Simulation summary

With r2SCAN+rVV10, we obtain for layered hexagonal AlN doped with 33.3 cat% Gd, held flat (zero stress, one Al32Gd16N48 special quasirandom structure (SQS)) an ECN of Al of 3.9, an average bond length lav of Al of 1.950 Å, an ECN of Gd of 4.6, an average bond length lav of Gd of 2.283 Å, an ECN of N of 3.4 and an average bond length lav of N of 2.001 Å.